PuTlCsTe₃ (space group P2₁/m, no. 11)
functional: r2SCAN+rVV10
electrons per atom (filled shells, Pu 5f): 5.3
band centre from the Fermi level (filled shells, Pu 5f): -1.24 eV
electrons per atom (filled shells, Te 5s): 1.7
band centre from the Fermi level (filled shells, Te 5s): -10.41 eV
electrons per atom (filled shells, Te 5p): 4.4
band centre from the Fermi level (filled shells, Te 5p): -1.84 eV

CoFe₃V₄ (space group P4/mmm, no. 123)
functional: r²SCAN
volume: 12.4 Å³ per atom

ScZr2Zn (space group Immm)
functional: r²SCAN
resistivity times mean free path along worst axis: 19.9 ×10⁻¹⁶ Ω m²

Mg₂Rb₂O₃ (space group P2₁/c, no. 14)
functional: r2SCAN shifted to the HSE06 gap
refractive index at 589 nm (perpendicular to the bc plane): 1.71
refractive index at 589 nm (along c): 1.73
refractive index at 589 nm (along b): 1.74

Ga₂FeV₃ (space group Cmmm, no. 65)
functional: r²SCAN
electrons per atom (filled shells, Ga 4p): 2.5
band centre from the Fermi level (filled shells, Ga 4p): -3.80 eV

MgPd4Ga3 (space group R3)
functional: r²SCAN
absorption of a small sphere in water (400 to 700 nm): 19 μm²/μm³
absorption of a small sphere in water (700 to 1350 nm): 6.4 μm²/μm³

PtCa₂Ge₃ (space group Fmmm, no. 69)
functional: r²SCAN
wavelength (dip in reflectance): 740 nm
reflectance (dip in reflectance): 33 %

WTa₈ (space group I4/mmm, no. 139)
functional: r²SCAN
plasma frequency: 6.63 eV
rms Fermi velocity: 5.31 ×10⁵ m/s
resistivity times mean free path: 6.30 ×10⁻¹⁶ Ω m²
lowest plasma frequency: 5.94 eV
highest plasma frequency: 7.83 eV
resistivity times mean free path along best axis: 4.36 ×10⁻¹⁶ Ω m²

InMg₅Ba₆ (space group Immm, no. 71)
functional: r²SCAN
nearest neighbours (Ba–In): 3.69 Å
nearest neighbours (Ba–Mg): 3.75 Å

orthorhombic neodymium pentaphosphate
functional: r²SCAN
mean electron mass: 0.58 electron masses

Mo₂CaO₄ (space group Cmcm, no. 63)
functional: r2SCAN+U
shear modulus: 72.2 GPa
Young's modulus: 190 GPa
Poisson ratio: 0.31
density: 5.85 g/cm³
hydrostatic bulk modulus: 170 GPa
universal anisotropy index: 0.54

CuPdRu₂Sc₄ (space group R3̄m, no. 166)
functional: r²SCAN
plasma frequency: 4.38 eV
rms Fermi velocity: 5.18 ×10⁵ m/s
resistivity times mean free path: 13.9 ×10⁻¹⁶ Ω m²
lowest plasma frequency: 4.34 eV
highest plasma frequency: 4.40 eV
resistivity times mean free path along best axis: 13.7 ×10⁻¹⁶ Ω m²